Calculated properties

At the PBEsol+D3(BJ) level, monoclinic Hg2CdMg3S6 (space group C2/m) (remark: doubtful: it includes the strain energy of another functional's geometry) shows an alloy formation enthalpy from the R-3m parent compounds MgHgS2 and MgCdS2 of -1.233 meV atom⁻¹.